Calculated properties

At the MS1 level, Ba4SrPbCa2Se6S2 (P1) (remark: doubtful: it includes the strain energy of another functional's geometry) shows an energy of mixing ΔE_mix (reference states: Ba₂SrCaSe₃S and Ba₂PbCaSe₃S, both in space group P1) of 0.613 meV/atom.